DFT results

DFT (r2SCAN) gives CePdCuGe₂ (space group I4̄m2) an EFG tensor eigenvalue Vzz for Pd of -0.35 ×10²¹ V/m², an asymmetry parameter of the electric field gradient at Pd of 0.34, a magnitude of the Pd quadrupole coupling constant of 5.58 MHz, a Pd NQR frequency ν_NQR (highest line) of 1.64 MHz, an EFG tensor eigenvalue Vzz for Cu of 0.04 ×10²¹ V/m² and an asymmetry parameter of the electric field gradient at Cu of 0.06. DFT (r2SCAN) predicts that OsPS (space group P2₁/c) has an EFG tensor eigenvalue Vzz for P of 11.5 ×10²¹ V/m², an asymmetry parameter of the electric field gradient at P of 0.10, an EFG tensor eigenvalue Vzz for S of -4.82 ×10²¹ V/m², an asymmetry parameter of the electric field gradient at S of 0.55, a magnitude of the S quadrupole coupling constant of 8.08 MHz and a S NQR frequency ν_NQR (highest line) of 4.24 MHz. DFT (r2SCAN) gives LaYGaGe (space group Amm2) an EFG tensor eigenvalue Vzz for Ga of -6.17 ×10²¹ V/m², an asymmetry parameter of the electric field gradient at Ga of 0.73, a magnitude of the Ga quadrupole coupling constant of 25.5 MHz, a Ga NQR frequency ν_NQR (highest line) of 13.8 MHz, an EFG tensor eigenvalue Vzz for Ge of -4.99 ×10²¹ V/m² and an asymmetry parameter of the electric field gradient at Ge of 0.98. DFT (r2SCAN) gives ordered ZnSiAs₁.₅P₀.₅ (space group C2) an EFG tensor eigenvalue Vzz for P of -5.43 ×10²¹ V/m² and an asymmetry parameter of the electric field gradient at P of 0.88. DFT (r2SCAN) predicts that CaAg₂ZnIn (space group Imm2) has an EFG tensor eigenvalue Vzz for Ca of 1.30 ×10²¹ V/m², an asymmetry parameter of the electric field gradient at Ca of 0.87, a magnitude of the Ca quadrupole coupling constant of 1.28 MHz, a Ca NQR frequency ν_NQR (highest line) of 0.252 MHz, an EFG tensor eigenvalue Vzz for Zn of 3.56 ×10²¹ V/m² and an asymmetry parameter of the electric field gradient at Zn of 0.80. DFT (r2SCAN) predicts that Th₂CoNiSi₄ (space group Amm2) has an EFG tensor eigenvalue Vzz for Co of -0.20 ×10²¹ V/m², an asymmetry parameter of the electric field gradient at Co of 0.74, a magnitude of the Co quadrupole coupling constant of 1.98 MHz, a Co NQR frequency ν_NQR (highest line) of 0.400 MHz, an EFG tensor eigenvalue Vzz for Ni of -0.07 ×10²¹ V/m² and an asymmetry parameter of the electric field gradient at Ni of 0.37. DFT (r2SCAN) gives Ag2Nb4O7(SeO3)4 (space group P-1) an EFG tensor eigenvalue Vzz for Ag of -5.01 ×10²¹ V/m² and an asymmetry parameter of the electric field gradient at Ag of 0.98. r²SCAN+rVV10 predicts that C20H14Cl2 (space group P21/c) has an EFG tensor eigenvalue Vzz for Cl of 34.3 ×10²¹ V/m², an asymmetry parameter of the electric field gradient at Cl of 0.10, a magnitude of the Cl quadrupole coupling constant of 67.7 MHz and a Cl NQR frequency ν_NQR (highest line) of 33.9 MHz. DFT (r2SCAN) predicts that CoAuSe₂ (space group P6₃/mmc) has an EFG tensor eigenvalue Vzz for Co of 4.19 ×10²¹ V/m², an asymmetry parameter of the electric field gradient at Co of 0.00, a magnitude of the Co quadrupole coupling constant of 42.5 MHz, a Co NQR frequency ν_NQR (highest line) of 9.12 MHz, an EFG tensor eigenvalue Vzz for Se of 9.93 ×10²¹ V/m² and an asymmetry parameter of the electric field gradient at Se of 0.00. DFT (r2SCAN) gives Ca₇Mg (space group Fm3̄m) an EFG tensor eigenvalue Vzz for Mg of 0.00 ×10²¹ V/m². DFT (r2SCAN) gives ordered Rb₁.₅Na₀.₅ZnH₄ (space group P3̄m1) an EFG tensor eigenvalue Vzz for Na of -0.103 ×10²¹ V/m², an asymmetry parameter of the electric field gradient at Na of 0.00, a magnitude of the Na quadrupole coupling constant of 0.259 MHz, a Na NQR frequency ν_NQR (highest line) of 0.129 MHz, an EFG tensor eigenvalue Vzz for Zn of -3.58 ×10²¹ V/m² and an asymmetry parameter of the electric field gradient at Zn of 0.00. r²SCAN+U+rVV10 predicts that K6VBr8 (space group Fm-3m) has an EFG tensor eigenvalue Vzz for K of 1.25 ×10²¹ V/m², an asymmetry parameter of the electric field gradient at K of 0.59, a magnitude of the K quadrupole coupling constant of 1.82 MHz, a K NQR frequency ν_NQR (highest line) of 0.960 MHz and an EFG tensor eigenvalue Vzz for V of 0.00 ×10²¹ V/m². r²SCAN+rVV10 gives OsC4O4Cl2 (space group C2/c) an EFG tensor eigenvalue Vzz for Cl of 21.2 ×10²¹ V/m², an asymmetry parameter of the electric field gradient at Cl of 0.08, a magnitude of the Cl quadrupole coupling constant of 41.9 MHz and a Cl NQR frequency ν_NQR (highest line) of 21.0 MHz. r²SCAN+rVV10 predicts that TlMgMnTe₃ (space group P2₁/m) has an EFG tensor eigenvalue Vzz for Tl of 2.46 ×10²¹ V/m², an asymmetry parameter of the electric field gradient at Tl of 0.59, an EFG tensor eigenvalue Vzz for Mg of -0.98 ×10²¹ V/m², an asymmetry parameter of the electric field gradient at Mg of 0.57, a magnitude of the Mg quadrupole coupling constant of 4.73 MHz and a Mg NQR frequency ν_NQR (highest line) of 1.34 MHz. r²SCAN+rVV10 gives YB (space group Cmcm) an EFG tensor eigenvalue Vzz for Y of 8.60 ×10²¹ V/m², an asymmetry parameter of the electric field gradient at Y of 0.34, an EFG tensor eigenvalue Vzz for B of -1.06 ×10²¹ V/m², an asymmetry parameter of the electric field gradient at B of 0.07, a magnitude of the B quadrupole coupling constant of 1.04 MHz and a B NQR frequency ν_NQR (highest line) of 0.523 MHz. DFT (r2SCAN) gives Y₁₂ZrIn₃ (space group P4/mmm) an EFG tensor eigenvalue Vzz for Zr of -3.63 ×10²¹ V/m², an asymmetry parameter of the electric field gradient at Zr of 0.00, a magnitude of the Zr quadrupole coupling constant of 15.5 MHz and a Zr NQR frequency ν_NQR (highest line) of 4.64 MHz. DFT (r2SCAN) gives Ta₂WMn (space group Pmma) an EFG tensor eigenvalue Vzz for W of -3.87 ×10²¹ V/m², an asymmetry parameter of the electric field gradient at W of 0.57, an EFG tensor eigenvalue Vzz for Mn of 1.33 ×10²¹ V/m², an asymmetry parameter of the electric field gradient at Mn of 0.55, a magnitude of the Mn quadrupole coupling constant of 10.6 MHz and a Mn NQR frequency ν_NQR (highest line) of 3.04 MHz. DFT (r2SCAN) gives ZrNb2Ga (space group Cmcm) an EFG tensor eigenvalue Vzz for Zr of 5.73 ×10²¹ V/m², an asymmetry parameter of the electric field gradient at Zr of 0.19, a magnitude of the Zr quadrupole coupling constant of 24.4 MHz, a Zr NQR frequency ν_NQR (highest line) of 7.26 MHz, an EFG tensor eigenvalue Vzz for Ga of 5.10 ×10²¹ V/m² and an asymmetry parameter of the electric field gradient at Ga of 0.31. DFT (r2SCAN) gives NbMnGaC (space group P3̄m1) an EFG tensor eigenvalue Vzz for Nb of 3.51 ×10²¹ V/m², an asymmetry parameter of the electric field gradient at Nb of 0.00, a magnitude of the Nb quadrupole coupling constant of 27.1 MHz, a Nb NQR frequency ν_NQR (highest line) of 4.52 MHz, an EFG tensor eigenvalue Vzz for Mn of -0.97 ×10²¹ V/m² and an asymmetry parameter of the electric field gradient at Mn of 0.00. DFT (r2SCAN) gives TaVRh₂ (space group P4/mmm) an EFG tensor eigenvalue Vzz for Ta of -3.61 ×10²¹ V/m², an asymmetry parameter of the electric field gradient at Ta of 0.22, a magnitude of the Ta quadrupole coupling constant of 276 MHz, a Ta NQR frequency ν_NQR (highest line) of 59.0 MHz, an EFG tensor eigenvalue Vzz for V of 0.73 ×10²¹ V/m² and an asymmetry parameter of the electric field gradient at V of 0.80. r²SCAN+rVV10 predicts that La4SnBiO (space group Cmcm) has an EFG tensor eigenvalue Vzz for O of -0.16 ×10²¹ V/m², an asymmetry parameter of the electric field gradient at O of 0.37, a magnitude of the O quadrupole coupling constant of 0.099 MHz and an O NQR frequency ν_NQR (highest line) of 0.029 MHz. DFT (r2SCAN) gives HfAs2O7 (space group P21/c) an EFG tensor eigenvalue Vzz for Hf of 3.46 ×10²¹ V/m², an asymmetry parameter of the electric field gradient at Hf of 0.61, a magnitude of the Hf quadrupole coupling constant of 282 MHz and a Hf NQR frequency ν_NQR (highest line) of 58.1 MHz. r²SCAN+rVV10 gives Ag₄Sn₃Te₈ (space group R3̄m) an EFG tensor eigenvalue Vzz for Sn of 2.77 ×10²¹ V/m² and an asymmetry parameter of the electric field gradient at Sn of 0.46. r²SCAN+rVV10 predicts that NaTlSn₂I₆ (space group R3) has an EFG tensor eigenvalue Vzz for Na of 0.071 ×10²¹ V/m², an asymmetry parameter of the electric field gradient at Na of 0.00, a magnitude of the Na quadrupole coupling constant of 0.180 MHz, a Na NQR frequency ν_NQR (highest line) of 0.090 MHz, an EFG tensor eigenvalue Vzz for Tl of 3.20 ×10²¹ V/m² and an asymmetry parameter of the electric field gradient at Tl of 0.00. r²SCAN+rVV10 predicts that Ba₃Cu₂Zn₂Sb₄ (space group P3̄m1) has an EFG tensor eigenvalue Vzz for Cu of 8.96 ×10²¹ V/m², an asymmetry parameter of the electric field gradient at Cu of 0.00, a magnitude of the Cu quadrupole coupling constant of 47.7 MHz, a Cu NQR frequency ν_NQR (highest line) of 23.8 MHz, an EFG tensor eigenvalue Vzz for Zn of 1.03 ×10²¹ V/m² and an asymmetry parameter of the electric field gradient at Zn of 0.00. r²SCAN+U gives CaCrO3 (space group C2/c) an EFG tensor eigenvalue Vzz for Ca of -1.63 ×10²¹ V/m², an asymmetry parameter of the electric field gradient at Ca of 0.69, a magnitude of the Ca quadrupole coupling constant of 1.61 MHz, a Ca NQR frequency ν_NQR (highest line) of 0.328 MHz, an EFG tensor eigenvalue Vzz for Cr of -6.79 ×10²¹ V/m² and an asymmetry parameter of the electric field gradient at Cr of 0.34. r²SCAN+rVV10 gives RbYZnCl₆ (space group P3̄1c) an EFG tensor eigenvalue Vzz for Rb of -2.33 ×10²¹ V/m², an asymmetry parameter of the electric field gradient at Rb of 0.00, a magnitude of the Rb quadrupole coupling constant of 7.53 MHz, a Rb NQR frequency ν_NQR (highest line) of 3.76 MHz, an EFG tensor eigenvalue Vzz for Y of 1.58 ×10²¹ V/m² and an asymmetry parameter of the electric field gradient at Y of 0.00. DFT (r2SCAN) predicts that ZnIn₂ (space group I4/mcm) has an EFG tensor eigenvalue Vzz for Zn of -2.59 ×10²¹ V/m², an asymmetry parameter of the electric field gradient at Zn of 0.00, a magnitude of the Zn quadrupole coupling constant of 7.65 MHz, a Zn NQR frequency ν_NQR (highest line) of 2.29 MHz, an EFG tensor eigenvalue Vzz for In of 1.15 ×10²¹ V/m² and an asymmetry parameter of the electric field gradient at In of 0.64. DFT (r2SCAN) predicts that YTaSn (space group P4/nmm) has an EFG tensor eigenvalue Vzz for Sn of -1.06 ×10²¹ V/m² and an asymmetry parameter of the electric field gradient at Sn of 0.00. DFT (r2SCAN) gives Mg2Ru5SiP2 (space group P4/mbm) an EFG tensor eigenvalue Vzz for P of 1.19 ×10²¹ V/m² and an asymmetry parameter of the electric field gradient at P of 0.59. r²SCAN+U predicts that Na₂NiF₄ (space group Pbca) has an EFG tensor eigenvalue Vzz for Na of 0.47 ×10²¹ V/m², an asymmetry parameter of the electric field gradient at Na of 0.31, a magnitude of the Na quadrupole coupling constant of 1.18 MHz, a Na NQR frequency ν_NQR (highest line) of 0.599 MHz, an EFG tensor eigenvalue Vzz for Ni of -3.81 ×10²¹ V/m² and an asymmetry parameter of the electric field gradient at Ni of 0.07. DFT (r2SCAN) gives TiPtZn (space group P6₃/mmc) an EFG tensor eigenvalue Vzz for Ti of 0.42 ×10²¹ V/m², an asymmetry parameter of the electric field gradient at Ti of 0.07, a magnitude of the Ti quadrupole coupling constant of 2.50 MHz, a Ti NQR frequency ν_NQR (highest line) of 0.535 MHz, an EFG tensor eigenvalue Vzz for Zn of 4.42 ×10²¹ V/m² and an asymmetry parameter of the electric field gradient at Zn of 0.01.